DFT results

| crystal | symmetry | functional | largest persistent d-electron local moment in the paramagnet [μ_B] | largest unscreened (instantaneous) d-shell local moment [μ_B] | m*/m_band |
|---|---|---|---|---|---|
| rhombohedral ZnVN2 | R-3m | PBEsol+DMFT | 0.373 | 1.668 | 1.434 |